DFT results

We ran r2SCAN+rVV10 on the etch step (*Ge)2(*GeCl)GeCl + H2O(g) → (*Ge)2(*GeCl)Ge(OH) + HCl(g) (H2O replacing Cl) on (100) germanium with a 2×1 dimer reconstruction and every dimer atom singly Cl-terminated (simulation box with 1.28 nm² in-plane area) and found that its Δμ per cell along the outward normal (final minus initial surface, any gaseous product removed) is 0.10 e Å.
We ran r²SCAN on 3C-SiC (F-43m) with As on 1.56% of the C sites (7.6×10²⁰ cm⁻³) (periodic array of neutral dopants, at the undoped r2SCAN lattice, no spin-orbit coupling) (remark: not checked against measurements) and found that its electron–dopant scattering potential (rms matrix element × cell volume) for states 1.44 Å⁻¹ apart and 0.00 eV from the band edge is 100 eV Å³.
We ran PBE0-D3(BJ)//ωB97X-D3(BJ) on the reaction MnH(CO)2(g) + e⁻ → MnH(CO)⁻(g) + CO(g) (remark: not checked against measurements; a ground state's spin is unsure) and found that its thermochemical onset at 0 K is 0.16 eV.
We ran RPBE on rescaled r2SCAN geometries on a free-standing 1.07 nm thick (001) film of TiSi2 in Fddd (with a the shortest axis and c the longest, 5 atomic layers, with 5.1 F atoms/nm² adsorbed in an ordered layer on the top face) (remark: not checked against measurements) and found that its E_ads per F atom (vs. ½ F2, negative = exothermic, ZPE excluded) is -4.25 eV.